First-principles data

[PBEsol] CaZnGe(11-20) surface (P6₃/mmc, hexagonal), 8.5 Å slab: ionization energy = 3.6 eV
[PBEsol] Ni₂PtF₈, (001) surface slab, slab thickness of about 8 Å, surface indexed in the ordered cell (remark: not the ground state): ionization energy = 6.7 eV
[HSE06] LaO₂(010) surface (Amm2, orthorhombic), 5.6 Å slab: ionization energy = 5.8 eV
[LDA] AuSnInSe3 (Cmcm), (110) surface, 11.5 Å film: ionization energy = 5.4 eV